Computed values

According to rev-vdW-DF2, a neutral vacant Mo site (Va_Mo) in ordered W0.5Mo0.5S2 [P-6m2, #187] (supercell size: 24 atoms) has an average outward displacement of the defect's nearest neighbors of -0.007 Å and a largest host-atom relaxation distance of 0.034 Å.
At the GGA-PBE level, neutral Mg on the Zn site (Mg_Zn) in ordered Mg0.25Zn0.75O [Pm-3m, #221] (supercell size: 32 atoms) shows an average outward displacement of the defect's nearest neighbors of -0.023 Å and a largest host-atom relaxation distance of 0.025 Å.
At the r²SCAN+D3(BJ) level, a neutral vacant Ta site (Va_Ta) (site 2 of 2) in ordered TaW0.5Mo0.5S4 [Pmm2, #25] (supercell size: 24 atoms) shows an average outward displacement of the defect's nearest neighbors of 0.051 Å and a largest host-atom relaxation distance of 0.087 Å.
At the GGA-PBE level, a neutral S vacancy in BaPbSO6 [F-43m] (36-atom cell) shows an average outward displacement of the defect's nearest neighbors of 0.547 Å and a largest host-atom relaxation distance of 0.547 Å.